{"compound": "Au6Pd", "space_group": "#123", "system": "neutral Pd_i defect, cell size N_atoms = 28", "method": "r2SCAN", "largest displacement of a host atom [angstrom]": 0.050}
{"compound": "Ga2CuTi6", "space_group": "#189", "system": "neutral v_Ti defect (12-fold site), cell size N_atoms = 27", "method": "r2SCAN", "mean radial shift ⟨Δr⟩ of the defect's first neighbours (negative if inward) [angstrom]": -0.050, "largest displacement of a host atom [angstrom]": 0.332}
{"compound": "Sn3NiPd2La3", "space_group": "#189", "system": "(10-10) surface plane, 6.6 Å thick film", "method": "optPBE-vdW", "vacuum work function [eV]": 2.95}
{"compound": "SnZr2", "space_group": "#140", "system": "(1 0 1) surface plane, 4.4 Å thick film", "method": "r2SCAN", "mean nearest-neighbour distance [angstrom]": 2.962, "separation of the film's two opposite outermost atomic planes [angstrom]": 2.920, "shortest interatomic distance [angstrom]": 2.962}